First-principles data

r²SCAN run on SiO2/HfO2 (amorphous, oxide dipole layer with Mg/La = 75/25) (remark: a learned potential made the glass) finished: added thickness = 1.83 Å, formation energy E_f per cation (crystalline oxide reference) = -0.135 eV
r2SCAN+rVV10 run on copper gallium telluride (110) [I-42d] on tungsten diselenide (0001) [P63/mmc] finished: work of separation (WoS) = 0.223 J/m², shortest interatomic distance across the interface = 3.58 Å, interface dipole barrier = -0.0449 eV
r2SCAN+rVV10 with HSE06 band edges run on film of aluminum(111) [Fm-3m] on Mg2PN3(100) [Cmc21], coincidence cell 2 (remark: this method failed a lab check: a barrier's change between two metals on one substrate) finished: n-type Schottky barrier height = 1.99 eV, p-type Schottky barrier height = 3.16 eV
r2SCAN+rVV10 with HSE06 band edges run on film of titanium carbide (100) [Fm-3m] on La2GeI2(0001) [R-3m] (remark: this method failed a lab check: a barrier's change between two metals on one substrate) finished: n-type Schottky barrier height = 0.116 eV, p-type Schottky barrier height = 0.520 eV
r2SCAN+rVV10 with HSE06 band edges run on film of sodium(100) [Im-3m] on magnesium fluoride (100) [P42/mnm], coincidence cell 4 (remark: this method failed a lab check: a barrier's change between two metals on one substrate) finished: n-type Schottky barrier height = 1.16 eV, p-type Schottky barrier height = 8.47 eV
r2SCAN+rVV10 run on palladium(110) [Fm-3m] on tin dioxide (110) [P42/mnm] finished: shortest interatomic distance across the interface = 2.08 Å, interface dipole barrier = -1.43 eV
r2SCAN+rVV10 run on boron arsenide (111)B [F-43m] on silicon(111) [Fd-3m], coincidence cell 3 finished: work of separation (WoS) = 2.31 J/m², shortest interatomic distance across the interface = 1.97 Å, interface dipole barrier = 0.0764 eV
r2SCAN+rVV10 run on platinum(II) sulfide (110) [P42/mmc] on lead zirconate (011) [Pbam] finished: work of separation (WoS) = 1.07 J/m², shortest interatomic distance across the interface = 2.06 Å, interface dipole barrier = 0.818 eV
r2SCAN+rVV10 run on neodymium aluminate (11-20) [R-3c] on silicon(110) [Fd-3m], coincidence cell 2 finished: work of separation (WoS) = 1.91 J/m², shortest interatomic distance across the interface = 1.76 Å, interface dipole barrier = -1.64 eV
a dielectric-dependent hybrid+SOC run on silver tantalate/barium stannate (substrate: PrScO3(001)) (remark: this method failed a lab check: barrier for electrons) finished: ΔEc (second layer relative to the first layer) = -0.725 eV
r2SCAN+rVV10 with HSE06 band edges run on CaMg2Sb2(0001) [P-3m1]/CaMg2As2(10-11) [P-3m1] interface finished: ΔEv (film relative to the substrate) = 0.426 eV, ΔEc (film relative to the substrate) = -0.242 eV
r2SCAN+rVV10 run on cadmium selenide (10-10) [P63mc] on BBO(11-20) [R3c] finished: work of separation (WoS) = 0.968 J/m², shortest interatomic distance across the interface = 2.26 Å, interface dipole barrier = 2.22 eV